compound; symmetry; case; functional; remark; result
Tl2SbBi; P4/mmm; -; PBE+D3(BJ); -; "electronic DOS in a window of about ±0.2 eV centered on the Fermi energy 0.460 states/eV per atom; Voigt–Reuss–Hill shear modulus 17.90 GPa; modulus of elasticity (Hill average) 47.25 GPa; Poisson's ratio (Voigt–Reuss–Hill average) 0.319"
CsScPBr; R3m; -; PBE; -; "elastic modulus C33 63.20 GPa; elastic modulus C44 13.80 GPa; Poisson's ratio (Voigt–Reuss–Hill average) 0.283; longitudinal wave velocity of the polycrystalline aggregate 3.639 km/s; aggregate shear-wave velocity VS 2.003 km/s; θD^el 213.2 K"
PbSnI4; -; 2D sheet; SCAN; doubtful: it includes the strain energy of another functional's geometry; E_f -0.73 eV per atom
Ge2Si; Pmn21; uniaxial [001] strain of -3%; GFN1-xTB (tight binding); -; "energy relative to the unstrained structure 4.796 meV per atom; applied uniaxial stress (σ > 0 for tension) -2.076 GPa"
Ag3Cu3Sb2; Pmm2; -; LDA; -; E_f 0.12 eV per atom
NaAlTe2; I4/mcm; -1.5% biaxial strain in (001), no Poisson relaxation; GLLB-SC; -; effective mass of electrons 0.31 m_e
Li2MnVF7; Imma; -; r2SCAN; -; maximum local spin moment 4.610 μ_B
ZrLi; Pm-3m; -; MACE-MPA-0 (machine-learned potential); -; cell volume per atom 18.8 Å3/atom
Li2PtSb; F-43m; -; PBE; -; compression modulus 79 GPa
Ga4Se3S; P3m1; P3m1 order with 0% unlike pairs; PBEsol+D3; -; calculated bandgap energy 0.92 eV
NaLaS2; R-3m; -; revPBE; -; hole conductivity effective mass (directional harmonic mean) 1.532 m_e
Cd2SSe; -; 2D sheet, at the lattice parameters of Sn2SSe; HSE06; -; conduction band minimum below the vacuum level 4.57 eV